First-principles data

Al<sub>2</sub>NP [Pmn2<sub>1</sub>], +2% biaxial strain in (001), no Poisson relaxation by PBEsol (remark: doubtful: the gap is so narrow that the bands may be crossed or inverted) -> theoretical minimum direct band gap 0.060 eV
gallium orthoniobate [I-4], uniaxial [110] strain of +2% by HSE06 -> theoretical minimum direct band gap 6.542 eV